MnAlIrO6 (P-31c), evaluated at temperature T = 600 K; r2SCAN+U; median MFP of heat-carrying phonons 13 nm; κ-weighted median phonon speed 3.6 km/s; median relaxation time τ of the heat carriers 3.7 ps
Mn4P6ON12 (I-43m), evaluated at temperature T = 600 K; r²SCAN; median MFP of heat-carrying phonons 130 nm; κ-weighted median phonon speed 4.1 km/s; median relaxation time τ of the heat carriers 23 ps
HfTiSi2O8 (I-4m2), evaluated at temperature T = 300 K; r²SCAN; median MFP of heat-carrying phonons 33 nm; κ-weighted median phonon speed 3.7 km/s; median relaxation time τ of the heat carriers 7.7 ps
Ce2Ac2O7 (Fd-3m), evaluated at temperature T = 300 K; r²SCAN; median MFP of heat-carrying phonons 67 nm; κ-weighted median phonon speed 2.6 km/s; median relaxation time τ of the heat carriers 18 ps